Simulation summary

GGA-PBEsol run on copper (Fm-3m, no. 225), foreign Co atom on the (111) crystal face, unreconstructed, with the A step (close-packed, with a square microfacet), on the vicinal (557) surface with terraces 12.4 Å wide, one Co per 7.6 Å of step, with Co attached to the step as an adatom finished: magnetic moment on the Co atom = 1.8 Bohr magnetons